{"formula": "Ba2AlTaO6", "sg": "P4/mmm", "xc": "HSE06 hybrid DFT", "remark": "doubtful: it includes the strain energy of another functional's geometry", "formation energy from the elements [eV atom⁻¹]": -3.10}